Computed values

compound  system  method  remark  excess stress per surface in the direction of the 7.32 Å cell edge (positive values tensile) [N/m]
a free-standing (011) film of 3 cation layers cut from antipolar orthorhombic (Pbca) ZrO2  indexed on a 10.1 × 5.3 × 5.1 Å cell, bare  r2SCAN+rVV10  not checked against measurements; the film left that phase as it relaxed, and what it became depends on the search  0.41